Calculated properties

DFT-r2SCAN predicts that CuNbO3 [#12] ((001) biaxial strain, ε∥ = +2.4%, ε⊥ = 0) (remark: doubtful) has a total (electronic + ionic) dielectric constant of 18.4.
r2SCAN+D3(BJ)-ATM gives ordered Cs1.5K0.5AgP [#6] (remark: doubtful) a total (electronic + ionic) dielectric constant of 11.6.
DFT-PBEsol gives LaMgAsO [#129] (remark: doubtful) a total (electronic + ionic) dielectric constant of 23.5.
DFT-PBEsol gives LaPbO2Br [#107] a total (electronic + ionic) dielectric constant of 18.1.
DFT-r2SCAN gives K3AgO2 [Ibam] a total (electronic + ionic) dielectric constant of 7.6.
DFT-r2SCAN predicts that KNa2POS3 [Cm] (+4.5% biaxial strain in the (001) plane, other dimensions held) has a total (electronic + ionic) dielectric constant of 9.1.
DFT-r2SCAN predicts that CsRb2Au3Sb2 [#166] (lattice fixed to that of CsRb2Au3As2) has a total (electronic + ionic) dielectric constant of 11.9.
GAM gives B3N2P [I-4m2] a total (electronic + ionic) dielectric constant of 9.7.
DFT-r2SCAN gives Ca3CdO4 [#47] (-1.5% (001) biaxial strain) a total (electronic + ionic) dielectric constant of 14.0.
DFT-PBEsol gives Cs2WO2S2 [C2/c] a total (electronic + ionic) dielectric constant of 6.3.
DFT-r2SCAN gives CuAl2S3Br [Cm] a total (electronic + ionic) dielectric constant of 6.8.
DFT-PBEsol predicts that K2BaSnI6 [#146] has a total (electronic + ionic) dielectric constant of 9.5.
DFT-r2SCAN gives AgCuSc2S4 [I-42m] a total (electronic + ionic) dielectric constant of 9.8.
DFT-r2SCAN predicts that orthorhombic AgCNS [Pnnm] (-1% biaxial strain in the (001) plane) has a total (electronic + ionic) dielectric constant of 7.6.
DFT-PBEsol predicts that RbCuTe [#187] (remark: doubtful) has a total (electronic + ionic) dielectric constant of 10.9.
SG4 predicts that B8 barium monoxide has a total (electronic + ionic) dielectric constant of 27.6. Measurements on BaO (rocksalt, Fm-3m) find a static permittivity of 34.